{"compound": "InGaZnO4 in a low-density amorphous state at 5.53 g/cm³", "system": "O atom (bonded to 2 Ga and 1 Zn; 2.67 Å from the defect) at an O vacancy holding one H (charge -1; as H on metal; the missing O was bonded to 1 Ga and 2 Zn; nearest metals Ga at 1.6 Å, Zn at 2.4 Å, Zn at 2.8 Å, Zn at 3.3 Å and Ga at 3.3 Å)", "method": "r2SCAN meta-GGA", "remark": "such values missed their lab check; a learned potential made the glass; metals trap two of the electrons, and in HSE06 such forms are almost never as stable as charge +1", "C_Q(¹⁷O) [MHz]": 4.92, "EFG tensor asymmetry": 0.22}
{"compound": "amorphous 1:3:6 indium-gallium-zinc oxide", "system": "O atom (bonded to 3 Ga and 1 Zn at 1.91 to 2.34 Å), pristine structure from quench run 1", "method": "HSE06 on r2SCAN geometries", "remark": "such values missed their lab check; a learned potential made the glass", "C_Q(¹⁷O) [MHz]": -2.54}